Formula & System & Functional & Remark & Result \\
\hline
one adsorbed Ir atom at an A-type step (square microfacet) of Ir(111) with an alternating Ir–Mn step edge & - & r²SCAN+rVV10 & the adatom is metastable, as it's lower once it enters or rearranges the surface; the added element's arrangement is assumed & E(step foot) − E(terrace) -1.508 eV \\
rutile TiO2 with 2 Al_Ti and 1 V_O per 16-f.u. cell & lowest arrangement found, (110) film strained 50% of the way to the lattice of SnO2, space group Cm & r²SCAN+rVV10 & not checked against measurements; the rutile cell can't hold a distortion that may lower it; for one orientation of the dopants & fraction of O character at the top of the valence band 0.99; titanium character of the conduction-band-edge states 0.94; oxygen character of the conduction-band-edge states 0.05 \\